First-principles data

## Mg$_{2}$AgHg$_{3}$ (R$\bar{3}$m, no. 166)
PET-MAD-S 1.6 (machine-learned potential) results
c$_{11}$: 53.73 GPa
c$_{12}$: 52.39 GPa
c$_{13}$: 46.15 GPa
c$_{33}$: 98.50 GPa
c$_{44}$: 9.11 GPa
highest zone-center phonon frequency of the computed cell: 209.6 1/cm

## Au2InSnSb2 (R3m)
PET-OMat-S (machine-learned potential) results
c$_{11}$: 72.49 GPa
c$_{12}$: 59.32 GPa
c$_{13}$: 60.81 GPa
c$_{33}$: 52.93 GPa
c$_{44}$: 0.31 GPa